DFT results

## Ba₃Zr₂PbO₉ in P3̄m1
B1WC results
computed band gap: 4.4 eV